Simulation summary

tetragonal ScCrO3 (P4mm, no. 99), at 3 GPa | PBEsol | magnetization M 0.6 μB per atom
monoclinic Sc6BN7 (C2/m, no. 12) | HSE06 (remark: doubtful: the step to a band edge, which was taken from another method's bands, may not hold here) | theoretical VBM–CBM gap 1.0 eV
MgCd2HgTe4 (Pm) | PET-OMat-S (machine-learned potential) | wavenumber of the lowest-lying optical phonon at the Brillouin zone centre (negative if imaginary) 20.81 cm^-1
orthorhombic Al3PAs2 (Cmc2_1, no. 36), ε_[010] = +3%, uniaxial | HSE06@PBE | theoretical VBM–CBM gap 2.2 eV
Si2N2O (Cmc21) | r2SCAN | CBM effective mass 0.45 m0
rhombohedral MgZnO2 (R-3m, no. 166), under biaxial strain of +1.5% in the (0001) plane | SevenNet-l3i5 (machine-learned potential) | strain energy 4.251 meV atom⁻¹ | mean in-plane normal stress in the tension-positive convention 4.521 GPa
tetragonal MgTiO3 (P4mm, no. 99) | GW (G0W0 from PBE) | theoretical minimum direct band gap 5.075 eV [experiment: MgTiO3 (R-3): band gap = 3.7 eV (298 K)]
monoclinic Pb3HfTi2O9 (Cm, no. 8) | r2SCAN (remark: doubtful) | CBM effective mass 1.02 m0
GeSi2C2 (R3m), at 1.5 GPa | LDA | theoretical VBM–CBM gap 0.0 eV
orthorhombic AgInClBr (Amm2, no. 38), ε_[100] = -0.5%, uniaxial | rev-vdW-DF2 | longest Ag–X distance (X = first-shell neighbor) 2.856 Å
orthorhombic Fe2RhPt3Ni2 (Cmmm, no. 65) | SevenNet-0 (machine-learned potential) | average volume per atom 13 Å³ per atom
orthorhombic TaMo2ReS8 (Pmm2, no. 25), under biaxial strain of -1.5% in the (010) plane | rev-vdW-DF2 | density of states within about 0.4 eV of the Fermi energy 0.433 states/eV per atom | strain energy 6.572 meV atom⁻¹ | mean in-plane normal stress in the tension-positive convention -3.578 GPa
Fe2Ni (Cmme) | r2SCAN | E_f 0.0 eV per atom
monoclinic CdZnS2 (Cm, no. 8), ε_[001] = -0.5%, uniaxial | PBEsol | CBM effective mass 0.14 m0
tetragonal RbMg2AsS (I-4m2, no. 119) | PBE | E_f -0.8 eV per atom
cubic Al2Pb (Fm-3m, no. 225) | r²SCAN+D3(BJ) (remark: doubtful) | density of states within about 0.2 eV of the Fermi energy 0.237 states/eV per atom